DFT results

Task: estimate the HSE06 on r²SCAN geometries result for Ga-site Cd at the 30° As-core Shockley partial in GaAs (gallium arsenide) (space group F-43m, no. 216) (Burgers vector 1/6⟨112⟩, line along ⟨110⟩, glide plane (111), core structure: glide set, with its core atoms paired along the line, one defect per 16.0 Å of line) (remark: not checked against measurements).
Answer: equilibrium charge state q at the dislocation core for E_F = E_VBM + E_g/2 -1 e and most stable charge state in the bulk with the Fermi level at mid-gap -1 e